## rocksalt strontium telluride [Fm-3m]
diffusion Monte Carlo on cohesion (with LDA's fixed nodes) results
DMC cohesive energy: 4.11 eV per atom
experiment: cohesive energy 165 kcal/mol

## anti-Ruddlesden–Popper Ba4As2O [I4/mmm]
diffusion Monte Carlo on cohesion (with LDA's fixed nodes) results
DMC cohesive energy: 4.02 eV per atom

## Ca2P2S6 [P21/c]
diffusion Monte Carlo on cohesion (with LDA's fixed nodes) results
DMC cohesive energy: 4.00 eV per atom

## Al2 Mg3 Se6 [R-3m]
diffusion Monte Carlo on cohesion (with LDA's fixed nodes) results
DMC cohesive energy: 3.77 eV per atom

## Ba3Sr4O7 [R-3m]
diffusion Monte Carlo on cohesion (with LDA's fixed nodes) results
DMC cohesive energy: 5.12 eV per atom

## MgB<sub>4</sub> (magnesium tetraboride) [Pnma]
diffusion Monte Carlo on cohesion (with LDA's fixed nodes) results
DMC cohesive energy: 5.25 eV per atom

## Sr3CaO4 [Pm-3m]
diffusion Monte Carlo on cohesion (with LDA's fixed nodes) results
DMC cohesive energy: 5.20 eV per atom

## Ba1 Se4 Si1 Sr1 [P2<sub>1</sub>/m]
diffusion Monte Carlo on cohesion (with LDA's fixed nodes) results
DMC cohesive energy: 4.37 eV per atom

## Te2O3F2 [P-1]
diffusion Monte Carlo on cohesion (with LDA's fixed nodes) results
DMC cohesive energy: 3.44 eV per atom

## Ca1 O6 Rb2 Te2 [R-3m]
diffusion Monte Carlo on cohesion (with LDA's fixed nodes) results
DMC cohesive energy: 3.96 eV per atom

## C5A3 (pentacalcium trialuminate)
diffusion Monte Carlo on cohesion (with LDA's fixed nodes) results
DMC cohesive energy: 6.14 eV per atom

## K2 Li1 Sb1 [Cmcm]
diffusion Monte Carlo on cohesion (with LDA's fixed nodes) results
DMC cohesive energy: 2.09 eV per atom

## CaMg2N2 [P-3m1]
diffusion Monte Carlo on cohesion (with LDA's fixed nodes) results
DMC cohesive energy: 3.89 eV per atom

## melilite-type dicalcium magnesium disilicate
diffusion Monte Carlo on cohesion (with LDA's fixed nodes) results
DMC cohesive energy: 6.13 eV per atom

## N1 Te3 Y3 [P2<sub>1</sub>/c]
diffusion Monte Carlo on cohesion (with LDA's fixed nodes) results
DMC cohesive energy: 5.42 eV per atom

## Sr2Te3 [P-1]
diffusion Monte Carlo on cohesion (with LDA's fixed nodes) results
DMC cohesive energy: 3.67 eV per atom